crystal; functional; energy of segregation per defect [eV]; grain boundary energy [J m⁻²]; excess volume ΔV/A [angstrom]; specific grain boundary resistance [fΩ m²]
a Σ3(111) grain boundary in Mo with S in hole 1; r2SCAN; -2.58; -0.333; 0.936; 1.252